First-principles data

compound; space group; functional; result
LaPd3PtB; #191; r2SCAN; "number of 5d electrons per lanthanum atom in filled states 1.9; occupied La 5d band centre relative to EF -3.26 eV; number of 4f electrons per lanthanum atom in filled states 0.2; occupied La 4f band centre relative to EF -2.55 eV; number of 4d electrons per palladium atom in filled states 9.1; occupied Pd 4d band centre relative to EF -3.82 eV"
Ba3CaNi; Pm-3m; r2SCAN; "bare plasma frequency ωpl 2.65 eV; Fermi-surface rms average of vF 4.45 ×10⁵ m/s; λ × ρ0 31.8 ×10⁻¹⁶ Ω m²"
HfTi2Rh3; #123; r2SCAN; "interband part of Im ε(ω) at a photon energy of 0.5 eV 75; interband part of Im ε(ω) at a photon energy of 0.75 eV 47; interband part of Im ε(ω) at a photon energy of 1 eV 34; interband part of Im ε(ω) at a photon energy of 1.25 eV 31; interband part of Im ε(ω) at a photon energy of 1.5 eV 26; interband part of Im ε(ω) at a photon energy of 2 eV 19"
Cr2CoB2; #71; r2SCAN; "interband part of Im ε(ω) at a photon energy of 0.5 eV 68; interband part of Im ε(ω) at a photon energy of 0.75 eV 49; interband part of Im ε(ω) at a photon energy of 1 eV 52; interband part of Im ε(ω) at a photon energy of 1.25 eV 45; interband part of Im ε(ω) at a photon energy of 1.5 eV 46; interband part of Im ε(ω) at a photon energy of 2 eV 31"
Ti2PdSn; #139; r2SCAN; "bare plasma frequency ωpl 4.50 eV; Fermi-surface rms average of vF 4.34 ×10⁵ m/s; λ × ρ0 12.9 ×10⁻¹⁶ Ω m²; ωp,min 2.80 eV; maximum Drude plasma frequency 5.14 eV; electrical resistivity times electron mean free path (ρ·λ) for transport along the best axis 10.7 ×10⁻¹⁶ Ω m²"
C4H12I5N; #15; r2SCAN+rVV10; electron effective mass m* 0.36 m_e
La2Mg4CoRh; #38; r2SCAN; "number of 5d electrons per lanthanum atom in filled states 2.8; occupied La 5d band centre relative to EF -1.82 eV; number of 4f electrons per lanthanum atom in filled states 0.2; occupied La 4f band centre relative to EF -1.33 eV; number of 3d electrons per cobalt atom in filled states 7.9; occupied Co 3d band centre relative to EF -2.12 eV"
SrCa5Mg3; #193; r2SCAN; volume per atom 36.6 Å³ per atom